Simulation summary

| Compound | Symmetry | Case | Functional | Remark | Result |
|---|---|---|---|---|---|
| Co6MnMo | P-6m2 | - | PBEsol | doubtful | density of states within about 0.2 eV of the Fermi level 1.058 states/eV per atom; spin polarisation near the Fermi level -34.86 %; largest spin moment on one atom 2.102 μB |
| Co2LiIO6 | R3 | +1.5% biaxial strain in the (10-10) plane, other dimensions held | HSE06 | doubtful: the k-points may have missed a band edge, or a crossing of bands | theoretical band gap 2.02 eV |
| ordered SnS0.5Se1.5 | C2/m | C2/m order with 46% unlike pairs | r2SCAN+D3(BJ)-ATM | - | electron effective mass 0.56 m_e |
| Fe2La3N6 | I4/mmm | - | PET-OMat-S (machine-learned potential) | - | bulk modulus 142 GPa |